Calculated properties

La₄Ge₃ in #220, holes / HSE06 + spin-orbit coupling / (S²σ/τ)_max at T = 300 K 3.7 ×10¹⁰ W/(m K² s) / (S²σ/τ)_max at T = 600 K 10 ×10¹⁰ W/(m K² s) / (S²σ/τ)_max at T = 900 K 17 ×10¹⁰ W/(m K² s)